Calculated properties

Cu2HfO4 (space group P21/c) was studied in r2SCAN, where its magnetization M equals 0.00 μ_B/atom.

Within a learned potential, on a structure that the potential relaxed and DFT didn't, Zn2SnSi2O7 (space group Pmn21) is found to have a MLIP-relaxed volume (no DFT relaxation) of 13.15 Å3/atom, a ΔEf with both energy and relaxation from an ML potential instead of DFT of -2.417 eV per atom and a ML-potential decomposition energy (negative if stable, structure relaxed by the potential and not by DFT) of 53 meV atom⁻¹.

MoBr3 (molybdenum(III) bromide) (space group R-3c) was studied in r2SCAN+U+rVV10, where its modulus of rigidity (G) equals 24 GPa and its tensile modulus equals 61 GPa.

LaMnAlO4 (space group P3) was studied in r2SCAN+U, where its mean atomic volume equals 11.8 Å3/atom.

Within r2SCAN, Ta7B2 (space group Pmc21) (without spin polarization) is found to have a mean atomic volume of 15.1 Å3/atom.

MnFe2Pd (space group P4/nmm) was studied in r2SCAN, where its E_form equals -0.25 eV per atom.

Mo6Fe5BeB6 (space group P21/m) (double counting: fixed, bands: r2scan, kelvin: 600) was studied in r2SCAN+DMFT at 600 K with a fixed double counting, where its percentage of magnetic-ion-derived states at the poorer edge of the DMFT gap Eg, reported as 0 if Eg is zero or set by a wide band equals 0.00 %.

Ba2Ge (space group P4/nmm) was studied in r2SCAN, where its incompressibility equals 21 GPa.